First-principles data

tetragonal Cs2NaNbOF5 (space group I4mm, no. 107), -0.5% uniaxial strain along [110]
functional: PBEsol
volume per atom: 16.8 Å³/atom